DFT results

## Ba1 Ga2 Se6 Si1 (P1, triclinic), at a temperature of 600 K
r2SCAN+rVV10 results
Λ_median of heat-carrying phonons: 7.6 nm
thermal-conductivity-weighted median phonon group velocity: 1.9 km/s
median phonon lifetime (heat-carrying modes): 3.8 ps

## zinc gallium selenide ZnGa2Se4 (P-42m, tetragonal), conduction electrons
r2SCAN + SOC results
thermoelectric power at 300 K and a carrier density of 1e+18 cm⁻³: -264 μV K⁻¹
thermoelectric power at 300 K and a carrier density of 1e+19 cm⁻³: -102 μV K⁻¹
thermoelectric power at 300 K and a carrier density of 1e+20 cm⁻³: -54 μV K⁻¹